Calculations on rhombohedral Nb₉SeS₈ in #160 (long dopant–dopant distance) with HSE06 yield a density of states within about 0.4 eV of the Fermi level of 0.517 states/eV per atom.

With HISS, we obtain for the (110) orthorhombic LaZn₄ surface in #63 (10.6-Å-thick slab) a work function of 3.6 eV.

Calculations on cubic IrRhZnGa in #216 with PBEsol+DMFT yield a calculated band gap of 0.0 eV.

With PET-OMat-S (machine-learned potential), we obtain for tetragonal Au₅Sn₄ in #87 a bulk modulus of 58 GPa.